Crystal & Symmetry & System & Method & Length of lattice vector a [angstrom] & c-axis length [angstrom] & Volumetric mass density [g/cm³] & ⟨d$_{NN}$⟩ [angstrom] & d$_{min}$(Cu–first shell) [angstrom] & Largest Cu–ligand distance in the first coordination shell [angstrom] \\
\hline
TiCuKN2 & #115 & -0.5% biaxial strain in the (001) plane & DFT (PBEsol) & 3.542 & 6.154 & 3.840 & 2.161 & 2.010 & 2.010 \\